wolframite-type FeNbO4 by r2SCAN -> shear modulus G 77 GPa, Young's modulus 206 GPa
YMn4B4 [P2/c] by r2SCAN -> shear modulus G 122 GPa, Young's modulus 292 GPa
ordered Sc0.25Ga0.75N [Cm] by r2SCAN -> shear modulus G 80 GPa, Young's modulus 208 GPa
hetaerolite (ZnMn2O4) by r2SCAN+U -> shear modulus G 64 GPa, Young's modulus 169 GPa